Computed values

MoO2Br/Mo3Si(110) (Si-terminated) | optB88-vdW//rev-vdW-DF2 (remark: the same calculation in rev-vdW-DF2 missed its lab check on binding energies) | harmonic free energy of adsorption at 10 Pa (200 °C) -2.84 eV | harmonic free energy of adsorption at 10 Pa (300 °C) -2.54 eV | harmonic free energy of adsorption at 10 Pa (400 °C) -2.23 eV
Al(N(CH3)2)(C2H5)2 fragment on the aluminum/Sc-terminated Al3Sc(111) surface | r2SCAN+rVV10//rev-vdW-DF2 (remark: the same calculation in rev-vdW-DF2 missed its lab check on binding energies) | harmonic free energy of adsorption at 10 Pa (200 °C) -0.43 eV | harmonic free energy of adsorption at 10 Pa (300 °C) -0.11 eV | harmonic free energy of adsorption at 10 Pa (400 °C) 0.20 eV
MoCl3 adsorbed on tetragonal MoSi2(110) with mixed Mo/Si termination | rev-vdW-DF2 (remark: this method missed its lab check on binding energies) | harmonic free energy of adsorption at 10 Pa (200 °C) -3.37 eV | harmonic free energy of adsorption at 10 Pa (300 °C) -3.08 eV | harmonic free energy of adsorption at 10 Pa (400 °C) -2.80 eV
CH3CH(CH3)CH2CH(CH3)CH3(ads) on Ru(10-15) | r2SCAN+rVV10//rev-vdW-DF2 (remark: the same calculation in rev-vdW-DF2 missed its lab check on binding energies) | harmonic free energy of adsorption at 10 Pa (200 °C) -0.22 eV | harmonic free energy of adsorption at 10 Pa (300 °C) 0.04 eV | harmonic free energy of adsorption at 10 Pa (400 °C) 0.31 eV
MoOBr adsorbed on Mo(111) | r2SCAN+rVV10//rev-vdW-DF2 (remark: the same calculation in rev-vdW-DF2 missed its lab check on binding energies) | harmonic free energy of adsorption at 10 Pa (200 °C) -5.60 eV | harmonic free energy of adsorption at 10 Pa (300 °C) -5.31 eV | harmonic free energy of adsorption at 10 Pa (400 °C) -5.01 eV
SiBr3CH3 adsorbed on W(110) | r2SCAN+rVV10//rev-vdW-DF2 (remark: the same calculation in rev-vdW-DF2 missed its lab check on binding energies) | harmonic free energy of adsorption at 10 Pa (200 °C) 0.19 eV | harmonic free energy of adsorption at 10 Pa (300 °C) 0.44 eV | harmonic free energy of adsorption at 10 Pa (400 °C) 0.69 eV
SiH3F adsorbed on Ni-terminated δ-Ni2Si(100) (axes b < a < c) | rev-vdW-DF2 (remark: this method missed its lab check on binding energies) | harmonic free energy of adsorption at 10 Pa (200 °C) -0.61 eV | harmonic free energy of adsorption at 10 Pa (300 °C) -0.36 eV | harmonic free energy of adsorption at 10 Pa (400 °C) -0.12 eV
C6H6 adsorbate on the mixed molybdenum/nitrogen termination of beta-Mo2N(001) | rev-vdW-DF2 (remark: this method missed its lab check on binding energies) | harmonic free energy of adsorption at 10 Pa (200 °C) -1.32 eV | harmonic free energy of adsorption at 10 Pa (300 °C) -1.05 eV | harmonic free energy of adsorption at 10 Pa (400 °C) -0.80 eV
Ta((CH3)3CN)(N(CH3)2)3 adsorbed on N-terminated ε-TaN(10-11) | rev-vdW-DF2 (remark: this method missed its lab check on binding energies; some starts fell apart, so it may be short-lived) | harmonic free energy of adsorption at 10 Pa (200 °C) -2.12 eV | harmonic free energy of adsorption at 10 Pa (300 °C) -1.75 eV | harmonic free energy of adsorption at 10 Pa (400 °C) -1.37 eV
CH3CH2CH3 adsorbed on Ni/Si-terminated NiSi(111) | optB88-vdW//rev-vdW-DF2 (remark: the same calculation in rev-vdW-DF2 missed its lab check on binding energies) | harmonic free energy of adsorption at 10 Pa (200 °C) 0.65 eV | harmonic free energy of adsorption at 10 Pa (300 °C) 0.86 eV | harmonic free energy of adsorption at 10 Pa (400 °C) 1.07 eV
Ni(CH2CHCH2)2/NiSi2(111) (Si-terminated) | optB88-vdW//rev-vdW-DF2 (remark: the same calculation in rev-vdW-DF2 missed its lab check on binding energies) | harmonic free energy of adsorption at 10 Pa (200 °C) -1.57 eV | harmonic free energy of adsorption at 10 Pa (300 °C) -1.29 eV | harmonic free energy of adsorption at 10 Pa (400 °C) -1.01 eV
SiCl3CH3 adsorbed on Si-terminated ZrSi2(021) (axes c < a < b) | rev-vdW-DF2 (remark: this method missed its lab check on binding energies) | harmonic free energy of adsorption at 10 Pa (200 °C) 0.80 eV | harmonic free energy of adsorption at 10 Pa (300 °C) 1.04 eV | harmonic free energy of adsorption at 10 Pa (400 °C) 1.27 eV
Al(CH2CHCH2)I2 adsorbed on Al/Ir-terminated IrAl(110) | rev-vdW-DF2 (remark: this method missed its lab check on binding energies) | harmonic free energy of adsorption at 10 Pa (200 °C) -2.16 eV | harmonic free energy of adsorption at 10 Pa (300 °C) -1.84 eV | harmonic free energy of adsorption at 10 Pa (400 °C) -1.53 eV
AlCl2I adsorbed on Al/Ni-terminated NiAl(110) | rev-vdW-DF2 (remark: this method missed its lab check on binding energies; a pose with a barely broken bond is lower; some starts fell apart, so it may be short-lived) | harmonic free energy of adsorption at 10 Pa (200 °C) -0.53 eV | harmonic free energy of adsorption at 10 Pa (300 °C) -0.27 eV | harmonic free energy of adsorption at 10 Pa (400 °C) -0.02 eV
Ir(C2H4)2(acac)/Ir(211) adsorption system, acac: acetylacetonate | rev-vdW-DF2 (remark: this method missed its lab check on binding energies) | harmonic free energy of adsorption at 10 Pa (200 °C) -1.68 eV | harmonic free energy of adsorption at 10 Pa (300 °C) -1.34 eV | harmonic free energy of adsorption at 10 Pa (400 °C) -1.01 eV
CH3CCC(CH3)O adsorbed on Al-terminated RuAl(100) | rev-vdW-DF2 (remark: this method missed its lab check on binding energies) | harmonic free energy of adsorption at 10 Pa (200 °C) -1.46 eV | harmonic free energy of adsorption at 10 Pa (300 °C) -1.15 eV | harmonic free energy of adsorption at 10 Pa (400 °C) -0.85 eV
atomic Cl adsorbed on Si-terminated HfSi(210) (axes b < c < a) | rev-vdW-DF2 (remark: this method missed its lab check on binding energies) | harmonic free energy of adsorption at 10 Pa (200 °C) -3.07 eV | harmonic free energy of adsorption at 10 Pa (300 °C) -2.87 eV | harmonic free energy of adsorption at 10 Pa (400 °C) -2.67 eV
CoF2(ads) on Co(0001) | rev-vdW-DF2 (remark: this method missed its lab check on binding energies) | harmonic free energy of adsorption at 10 Pa (200 °C) -1.49 eV | harmonic free energy of adsorption at 10 Pa (300 °C) -1.24 eV | harmonic free energy of adsorption at 10 Pa (400 °C) -0.98 eV
atomic I adsorbed on Si-terminated C49-TiSi2(021) (axes a < c < b) | r2SCAN+rVV10//rev-vdW-DF2 (remark: the same calculation in rev-vdW-DF2 missed its lab check on binding energies) | harmonic free energy of adsorption at 10 Pa (200 °C) -1.89 eV | harmonic free energy of adsorption at 10 Pa (300 °C) -1.68 eV | harmonic free energy of adsorption at 10 Pa (400 °C) -1.47 eV
cyclo[CH2CH2CH2CH2CH2]* on Ni(111) | rev-vdW-DF2 (remark: this method missed its lab check on binding energies) | harmonic free energy of adsorption at 10 Pa (200 °C) 0.60 eV | harmonic free energy of adsorption at 10 Pa (300 °C) 0.83 eV | harmonic free energy of adsorption at 10 Pa (400 °C) 1.06 eV
Co(CO)4 adsorbed on CoAl(110) exposing both Al and Co atoms | rev-vdW-DF2 (remark: this method missed its lab check on binding energies; some starts fell apart, so it may be short-lived) | harmonic free energy of adsorption at 10 Pa (200 °C) -2.44 eV | harmonic free energy of adsorption at 10 Pa (300 °C) -2.15 eV | harmonic free energy of adsorption at 10 Pa (400 °C) -1.86 eV
NO/CoSi2(111) (Si-terminated) | rev-vdW-DF2 (remark: this method missed its lab check on binding energies) | harmonic free energy of adsorption at 10 Pa (200 °C) -0.48 eV | harmonic free energy of adsorption at 10 Pa (300 °C) -0.22 eV | harmonic free energy of adsorption at 10 Pa (400 °C) 0.04 eV
Cu(hfac)(vtms) adsorbed on Cu(111), hfac: hexafluoroacetylacetonate, vtms: vinyltrimethylsilane, SiC5H12 | rev-vdW-DF2 (remark: this method missed its lab check on binding energies) | harmonic free energy of adsorption at 10 Pa (200 °C) 0.14 eV | harmonic free energy of adsorption at 10 Pa (300 °C) 0.42 eV | harmonic free energy of adsorption at 10 Pa (400 °C) 0.69 eV
I adatom on Co/Si-terminated CoSi(100) | RPBE//rev-vdW-DF2 (remark: the same calculation in rev-vdW-DF2 missed its lab check on binding energies) | harmonic free energy of adsorption at 10 Pa (200 °C) -1.21 eV | harmonic free energy of adsorption at 10 Pa (300 °C) -1.00 eV | harmonic free energy of adsorption at 10 Pa (400 °C) -0.80 eV
RhF3(ads) on Rh(111) | rev-vdW-DF2 (remark: this method missed its lab check on binding energies; some starts fell apart, so it may be short-lived) | harmonic free energy of adsorption at 10 Pa (200 °C) -2.32 eV | harmonic free energy of adsorption at 10 Pa (300 °C) -2.05 eV | harmonic free energy of adsorption at 10 Pa (400 °C) -1.77 eV
WBr4 on Si-terminated tetragonal WSi2(112) | RPBE//rev-vdW-DF2 (remark: the same calculation in rev-vdW-DF2 missed its lab check on binding energies; the surface itself rearranges) | harmonic free energy of adsorption at 10 Pa (200 °C) -0.04 eV | harmonic free energy of adsorption at 10 Pa (300 °C) 0.25 eV | harmonic free energy of adsorption at 10 Pa (400 °C) 0.53 eV
surface-bound CH3N(CH3)CH2C(CH3)O on aluminum-terminated θ-CuAl2(001) | RPBE//rev-vdW-DF2 (remark: the same calculation in rev-vdW-DF2 missed its lab check on binding energies) | harmonic free energy of adsorption at 10 Pa (200 °C) 0.23 eV | harmonic free energy of adsorption at 10 Pa (300 °C) 0.56 eV | harmonic free energy of adsorption at 10 Pa (400 °C) 0.88 eV
SiCl3N(CH3)2 adsorbed on Si-terminated NbSi2(10-12) | optB88-vdW//rev-vdW-DF2 (remark: the same calculation in rev-vdW-DF2 missed its lab check on binding energies) | harmonic free energy of adsorption at 10 Pa (200 °C) 0.54 eV | harmonic free energy of adsorption at 10 Pa (300 °C) 0.81 eV | harmonic free energy of adsorption at 10 Pa (400 °C) 1.08 eV
SiCl2 adsorbed on Si/Ti-terminated Ti5Si3(0001) | rev-vdW-DF2 (remark: this method missed its lab check on binding energies; the program warned about an electronic state; some starts fell apart, so it may be short-lived) | harmonic free energy of adsorption at 10 Pa (200 °C) -2.23 eV | harmonic free energy of adsorption at 10 Pa (300 °C) -1.96 eV | harmonic free energy of adsorption at 10 Pa (400 °C) -1.69 eV
RhCp(CO)2 adsorbed on Al/Rh-terminated RhAl(110) | optB88-vdW//rev-vdW-DF2 (remark: the same calculation in rev-vdW-DF2 missed its lab check on binding energies) | harmonic free energy of adsorption at 10 Pa (200 °C) -1.14 eV | harmonic free energy of adsorption at 10 Pa (300 °C) -0.85 eV | harmonic free energy of adsorption at 10 Pa (400 °C) -0.56 eV
RhF5 adsorbed on RhSi(011) (MnP type, b < a < c setting) with Si termination | rev-vdW-DF2 (remark: this method missed its lab check on binding energies) | harmonic free energy of adsorption at 10 Pa (200 °C) -5.33 eV | harmonic free energy of adsorption at 10 Pa (300 °C) -5.04 eV | harmonic free energy of adsorption at 10 Pa (400 °C) -4.76 eV